| compound | symmetry | method | theoretical band gap [eV] | lab value |
|---|---|---|---|---|
| rock-salt CdS | Fm-3m | mBJ | 1.7 | CdS (phase not stated): band gap = 2.42 eV (direct, bulk) |